Q: What does a mean-field microkinetic model on rev-vdW-DF2 (worse than guessing on published processes) give for thermally driven atomic layer deposition of Ni2Si via consecutive Ni(PF3)4, SiCl4 and H2 doses on (100)-oriented, nickel-terminated δ-Ni2Si (unit cell with b < a < c) (doses: 10 Pa for 2 s then 100 Pa for 10 s then 100 Pa for 10 s, with 5 s purges) (remark: this model missed its lab check; growth from the precursor alone may be false; unlimited, CVD-like growth from an endless supply of gas, with solid Ni12P5 favoured; not yet steady)?
A: The net Ni deposition per ALD cycle at 400 °C is 0.50 atoms/nm² and the net Si deposition per ALD cycle at 400 °C is 0.22 atoms/nm².

Q: What does PBEsol on rescaled r²SCAN geometries give for the helium interstitial in AlIr (space group Pm-3m) (lowest-energy site, He coordinated by 1 Al, relative to He gas) (remark: not checked against measurements; the real crystal is probably full of vacancies, unlike this ideal one)?
A: The dissolution energy neglecting zero-point vibrations is 5.67 eV and the solution energy including r2SCAN zero-point energy is 5.81 eV.

Q: What does HSE06 ΔSCF on r²SCAN+rVV10 geometries give for an O atom (in C7H12HfNO; bonded to H and Hf, and to Hf of the surface) of the adsorbed product of the step O-Hf(C5H5)(NMe2)2* + H2O → O-Hf(C5H5)(NMe2)(OH)* + HNMe2 (earlier: HfCp(NMe2)3 binds at O-H and loses NMe2 as HNMe2) on OH-terminated amorphous HfO2 (6.7 OH nm⁻²) (θ = 0.84 nm⁻²) (remark: not checked against measurements; one small patch, and a learned potential made the glass; the product may have lower forms)?
A: The O 1s core-level shift with respect to O bound to 2 H atoms in gaseous H2O is -3.54 eV.

Task: estimate the r²SCAN+rVV10 result for an α-In2Se3-type single layer of AlInSSe2 whose five atomic planes run Se, Al, S, In, Se from the bottom up (vs. polar structure (tetrahedral metal below), AbCaB phase with octahedral metals and centred middle anion, lattice relaxed separately) (remark: not checked against measurements).
Answer: relative energy with respect to the polar structure 447.00 meV per 5-atom cell

Q: What does r²SCAN ΔSCF on r²SCAN+rVV10 geometries give for an N atom (in a molecule with no bond to the surface; bonded to 2 H and C; accepting an H bond from O) of intact adsorbed ethylenediamine on (101) surface of α-cristobalite SiO2 with a single-silanol density of 4.9 nm⁻² (θ = 0.61 nm⁻²) (remark: its lab check passed, but had no case like this)?
A: The N 1s binding energy (referenced to the vacuum level of the adsorbate-free surface, calibrated to one measured line) is 405.85 eV.

Task: estimate the DFT-r2SCAN result for a Ga atom (bonded to 5 O; 3.99 Å from the defect) at an O vacancy with one H 2.5 Å away (charge -1; as H on metal; the missing O was bonded to 2 In, 1 Ga and 1 Zn; the metals nearest to the vacant site are In at 1.6 Å, Ga at 1.7 Å, Zn at 2.3 Å, In at 2.6 Å and In at 3.5 Å) in amorphous In-Ga-Zn-O (In:Ga:Zn = 2:3:1) (remark: not checked against measurements; a learned potential made the glass; metals trap two of the electrons, and in HSE06 such forms are almost never as stable as charge +1; without the cell's charged background, about 0.2 eV higher per unit of positive charge; with the core hole its sign may differ).
Answer: Ga 1s binding energy shift in the initial-state approximation, relative to the Ga mean in the pristine film 0.07 eV and initial-state Ga 1s core-level shift (CLS) from the same atom's binding energy in the pristine structure -0.04 eV

Task: estimate the DFT-r2SCAN result for Ge on Si's site next to interstitial H in beta-Si3N4 (space group P63/m) (net spin 1 μB at charge -2 and 0 μB at charge -3, in a metastable form at charge -3) (remark: it has rearranged away from the named sites; one charge is never the lowest (negative U); the pair isn't bound at some charges; one charge would lose its carrier to a band; such barriers missed their lab check, and real ones can be far lower).
Answer: electron capture barrier Eb (classical, CCD, initial charge state q = -2) 0.33 eV and Marcus-theory energy barrier to electron capture, initial charge -2 0.32 eV

Task: estimate the HSE06 on r²SCAN geometries result for an O atom (bonded to 1 In, 2 Ga and 1 Zn at 1.94 to 2.27 Å) in amorphous In-Ga-Zn-O (In:Ga:Zn = 1:2:1) (no defects, quench #7) (remark: such values missed their lab check; a learned potential made the glass).
Answer: oxygen-17 quadrupolar coupling C_Q 1.22 MHz

Task: estimate the DFT-PBEsol result for monoclinic P21/c HfO2 co-doped with Ba (6.25%) and Mo (6.25%) on the cation sublattice (fully relaxed, single Hf28Ba2Mo2O64 SQS) (remark: not checked against measurements).
Answer: energy referenced to the polar Pca21 structure -29.6 meV per formula unit

Task: estimate the r²SCAN + one-dimensional multiphonon theory with HSE06 coupling result for Ga on As's site next to interstitial H in zinc-blende GaAs (space group F-43m) (net spin 0 μB at charge +1 and 1 μB at charge 0) (remark: the spin is unsure; such values missed their lab check badly, and real capture can be far faster).
Answer: hole capture cross section by direct multiphonon emission at 300 K for the defect in charge state 0 1.1e-14 cm²

Task: estimate the DFT-r2SCAN result for Mn on Al's site in Mo3Al (space group Pm-3n) (remark: not checked against measurements).
Answer: Mn impurity formation energy, referenced to bulk Mn and bulk Al 1.27 eV

Task: estimate the DFT-HSE06 result for an O vacancy near the interface of orthorhombic Hf0.5Zr0.5O2(100) on amorphous Al2O3 (0.8 Å into the orthorhombic Hf0.5Zr0.5O2 from interface 1, at a site bonded to 1 Al + 1 Hf + 1 Zr) (remark: one site in one model; this method missed its lab check).
Answer: isotropic part of the 91Zr hyperfine tensor at the atom with the largest spin, charge state +1 -92.9 MHz

Q: What does rev-vdW-DF2 give for an ordered monolayer of the phosphonic acid C11H25O4P (R-PO(OH)2 → RPO3H* + H*, R = 11-hydroxyundecyl, H* on a surface anion) on clean rutile SnO2(110) (molecular coverage 3.11 nm⁻², 2 per periodic cell) (remark: sensitive to the slab's thickness; a proton has passed between the heads, so the equation gives their average form)?
A: The no. of gauche bonds in tails is 0 per cell, the mean number of adsorbate–substrate bonds is 1.5 per molecule and the avg. bond length, adsorbate O to substrate Sn is 2.10 angstrom.

Task: estimate the HSE06 on r²SCAN geometries result for a Ga atom (bonded to 4 O; 3.37 Å from the defect) at an O vacancy holding one H (charge +1; as H on metal; the missing O was bonded to 2 Ga and 1 Zn; nearest metals Zn at 1.9 Å, Ga at 2.0 Å, Ga at 2.5 Å, Ga at 3.1 Å and Ga at 3.2 Å) in amorphous Ga-Zn-O with Ga:Zn = 2:1 (remark: such values missed their lab check; a learned potential made the glass).
Answer: C_Q (e²qQ/h) of ⁷¹Ga -9.8 MHz

Q: What does DFT-HSE06 give for Ca on Al's site in α-Al2O3 (space group R-3c) (charge +1, spin 1, about C1 symmetry)?
A: The integrated spin density summed over all Al sites is -0.03 electrons, the integrated spin density summed over all Ca sites is 0.03 electrons and the integrated spin density summed over all O sites is 2.00 electrons.

Q: What does binary-encounter-Bethe (BEB) theory on G0W0 levels//ωB97X-D3(BJ) give for gaseous IrMe2 (name: dimethyliridium) (remark: not checked against measurements)?
A: The k_ion (Maxwellian electrons, kBT = 2 eV) is 9.8e-16 m³/s, the k_ion (Maxwellian electrons, kBT = 3 eV) is 5.8e-15 m³/s, the k_ion (Maxwellian electrons, kBT = 5 eV) is 2.9e-14 m³/s and the k_ion (Maxwellian electrons, kBT = 10 eV) is 1.3e-13 m³/s.